Simulation summary

| Formula | Space group | System | Functional | Remark | Result | measured |
|---|---|---|---|---|---|---|
| Sn₆S₅Se | P3̄m1 | using the Pb₆S₅Se cell parameters | r2SCAN | - | lowest optical-branch frequency at the BZ center (negative for an imaginary mode) -112.5 cm^-1 | - |
| Pd₃MoTi₄ | P4/mmm | - | PET-MAD-S 1.6 (machine-learned potential) | - | volume per atom 15.7 Å³/atom | - |
| Au2SnBr6 | R-3 | at 4 GPa | HSE06+D3 | - | unit-cell edge length a 6.660 Å; ρ 7.256 g cm⁻³; mean nearest-neighbor separation 2.546 Å; mean Au-site bond distance (CN = 3) 2.539 Å | - |
| ZnSrSi₂N₄ | I4̄ | - | PBEsol | without LO-TO splitting | highest Γ-point phonon frequency 889 cm^-1 | - |
| Heusler AlCo₂Ti | - | -1% uniaxial strain parallel to [110] | SevenNet-l3i5 (machine-learned potential) | - | volume per atom 12.4 Å³/atom | - |
| TiHg | P4/mmm | - | PBEsol | - | total magnetic moment per atom 0.25 Bohr magnetons per atom | - |
| Sn₃InAu₂ | P4̄m2 | - | HSE06 | - | heat of formation -0.11 eV/atom | - |
| Al₂Na₆AsP₃ | Cm | - | PBEsol | - | low-frequency dielectric constant 17.4 | - |
| ZnPdLaSi₂ | I4̄m2 | - | r2SCAN | - | lowest optical-branch frequency at the BZ center (negative for an imaginary mode) 85.56 cm^-1 | - |
| Zn₃AgRh₂ | Cmmm | - | revTPSS | - | N(E) within ~0.2 eV of EF 0.160 states/eV per atom | - |
| NbBiO₄ | C2/c | biaxially strained by +2% in the (001) plane | HSE06 | - | unit-cell edge length a 7.290 Å; b-axis length 11.47 Å; lattice parameter c 5.166 Å; ρ 7.572 g cm⁻³; mean nearest-neighbor separation 1.957 Å; shortest Bi–neighbor distance in the first coordination shell 2.409 Å | unstrained NbBiO4 (phase not stated): density 7.297 g/cm³ (from XRD lattice parameters) |
| VYS₄ | P1̄ | - | r2SCAN+D3(BJ)-ATM+SOC | - | heat of formation -1.53 eV/atom | - |
| NaCa2PO | P4/mmm | - | SOGGA | - | lowest optical-branch frequency at the BZ center (negative for an imaginary mode) 91.14 cm^-1 | - |
| Ni₂RuFeY₄ | I4/mmm | - | HSE06 | without LO-TO splitting | highest Γ-point phonon frequency 219 cm^-1 | - |
| Zn4SSeTe2 | Cm | - | PBEsol | - | volume per atom 24.2 Å³/atom | - |
| SnSe2O6 | P21/c | -2.4% biaxial strain in the (100) plane | revTPSS | - | calculated Eg (direct) 3.966 eV | - |